Cs₂In₄O₇ (P3̄1m) / r²SCAN+rVV10 / calculated minimum direct band gap: 2.21 eV
Ti4GaSn (P-6m2) / DFT-r2SCAN / V/N: 17 Å³/atom
Li₄ScPd₃ (P4mm) / DFT-r2SCAN / shear modulus G: 15 GPa / elastic modulus: 40 GPa
BaZn₂Sb₂(0 1 2) surface (Pnma) / DFT-PBEsol / surface energy γ: 0.6 J m-2
CaLaFeWO₆ (P1) / r²SCAN+U / net spin moment: 0.0 μ_B/atom
ordered BeSiAs₁.₅P₀.₅ (C2) / DD-r²SCANH with spin-orbit coupling / energy by which the lowest direct gap exceeds the band gap with the DD-r2SCANH functional: 0.08 eV
NiCoV₄O₁₂ (C2) / r²SCAN+U / V/N: 13 Å³/atom
Ag2BeSnTe4 (I-4) / a photodiode's simulation (drift-diffusion, with HSE06's gap and carriers and r²SCAN's spectrum) / photodiode cut-off frequency: 32.81 GHz / bandwidth-efficiency product: 32.13 GHz / saturation current density J_sat: 8755.9 A/cm²